DFT results

[LDA] PbTi2SnO6 (Amm2) (remark: doubtful: it includes the strain energy of another functional's geometry): formation energy per atom = -2.63 eV per atom
[SevenNet-l3i5 (machine-learned potential)] Co2P2Sr (P3_221): formation energy per atom = -0.76 eV per atom